{"formula": "CuCo2CrO4", "sg": "C2/m", "case": "+1.6% biaxial strain in the (001) plane", "xc": "GGA-PBEsol", "cell volume per atom [Å^3/atom]": 10.1}